DFT results

an anatase cell of 16 TiO2 units with 1 Nd and 1 Ta occupying Ti positions (lowest in energy of the arrangements tried, cell shape and volume relaxed, space group P1) was studied in r2SCAN+rVV10 (remark: not checked against measurements), where its mean Ti–X distance (X = bonded atom) equals 1.941 Å, its length of the shortest bond to any titanium atom equals 1.716 Å, its Ti effective coordination number equals 5.7, its maximum titanium offset with respect to its site in the ideal structure equals 0.31 Å, its mean Nd–X distance (X = bonded atom) equals 2.274 Å and its length of the shortest bond to any neodymium atom equals 2.205 Å.
Within r2SCAN+rVV10, the 16-formula-unit cell of α-PbO2-phase TiO2 containing 1 Sc and 1 P in place of Ti atoms (lowest in energy of the arrangements tried, cell shape and volume relaxed, space group P1) (remark: not checked against measurements; the α-PbO2-type cell's phonons weren't tested) is found to have a mean Ti–X distance (X = bonded atom) of 1.931 Å, a Ti effective coordination number of 5.3, a mean Sc–X distance (X = bonded atom) of 2.101 Å, a Sc effective coordination number of 5.8, a mean P–X distance (X = bonded atom) of 1.563 Å and a P effective coordination number of 4.